First-principles data

Q: What does DFT (LDA) give for tetragonal Zn-Cu-Ga compound Zn₄Cu₂Ga (I4/mmm, No. 139)?
A: The calculated band gap is 0.00 eV.

Q: What does DFT (r2SCAN) give for K2AgCuTe2 (P-6m2)?
A: The lowest optical phonon at the zone centre (negative if imaginary) is 33.65 cm⁻¹, the mean lattice thermal conductivity at 300 K is 0.882 W/(m K), the lattice thermal conductivity across the c axis at 300 K is 1.163 W/(m K), the lattice thermal conductivity along the c axis at 300 K is 0.320 W/(m K) and the mean lattice thermal conductivity at 300 K with a single isotope of each element is 0.886 W/(m K).